Computed values

Formula & Symmetry & Functional & Remark & Result \\
\hline
AgMnO$_8$S$_2$ & C2/m, No. 12 & r²SCAN+U & - & hole effective mass at 12° from [10$\bar{1}$] 2.0 m0; hole effective mass along b 5.2 m0; hole effective mass at 7° from [101] 12 m0 \\
Al$_4$PdPt$_3$ & R3, No. 146 & r2SCAN & metallic, and in good metals electrons carry most of the heat & B/G 2.35; longitudinal wave speed c$_L$ 5.16 km s⁻¹; shear wave velocity 2.69 km s⁻¹; average elastic wave velocity v$_m$ 3.01 km s⁻¹; T$_D$ 368 K; minimum lattice thermal conductivity κ$_{min}$ 0.99 W/(m·K) \\
Ga$_4$IrRhY$_2$ & Amm2, No. 38 & r2SCAN & - & electric field gradient V$_{zz}$ at Rh -4.43 ×10²¹ V/m²; quadrupole asymmetry parameter for rhodium 0.75 \\
C$_9$H$_5$ClFNO$_2$S & P2$_1$/c, No. 14 & r²SCAN+rVV10 & - & electron occupation of the 2p subshell per nitrogen atom 3.6; band center ε_2p − E$_{VBM}$ of occupied N states -3.48 eV; electron occupation of the 3p subshell per sulfur atom 1.7; band center ε_3p − E$_{VBM}$ of occupied S states -7.34 eV; electron occupation of the 3p subshell per chlorine atom 5.2; band center ε_3p − E$_{VBM}$ of occupied Cl states -2.93 eV \\
AuCoGa$_4$Sc$_2$ & Amm2, No. 38 & r2SCAN & - & Fermi-level DOS including spin-orbit effects 0.39 per eV per atom \\
Mo$_4$Nb$_3$W$_2$ & P$\bar{3}$m1, No. 164 & r2SCAN & metallic, and in good metals electrons carry most of the heat & electronic contribution to the thermal conductivity at room temperature (Wiedemann–Franz law) 140 W/(m·K); B/G 2.35; longitudinal wave speed c$_L$ 5.82 km s⁻¹; shear wave velocity 3.03 km s⁻¹; average elastic wave velocity v$_m$ 3.39 km s⁻¹; T$_D$ 398 K; minimum lattice thermal conductivity κ$_{min}$ 1.0 W/(m·K) \\
MgSe & Pm-3n & r²SCAN+rVV10 & - & electric field gradient V$_{zz}$ at Mg -1.24 ×10²¹ V/m²; quadrupole asymmetry parameter for magnesium 0.00; magnitude of e²qQ/h at the Mg site 5.95 MHz; highest nuclear quadrupole resonance frequency of magnesium 1.79 MHz; electric field gradient V$_{zz}$ at Se -3.02 ×10²¹ V/m²; quadrupole asymmetry parameter for selenium 0.00 \\
BaPd$_2$Te$_4$ & P2$_1$/m, No. 11 & r²SCAN+rVV10 & - & E$_{hull}$ 81 meV/atom; cohesion energy 3.80 eV atom⁻¹; ρ 6.62 g cm⁻³; formation energy with SOC -0.770 eV atom⁻¹ \\